Simulation summary

Crystal, Method, Remark, Result
a-Si0.86Sr0.14OxNy (N/(N+O) = 0.71), r2SCAN meta-GGA, a learned potential made the glass, dielectric constant κ (static) 9.188
Ni0.4W0.3B0.2P0.1 amorphous alloy, r2SCAN meta-GGA, a learned potential made the glass, harmonic lattice specific heat CV at 500 K 0.279 J/g·K; harmonic lattice specific heat CV at 600 K 0.284 J/g·K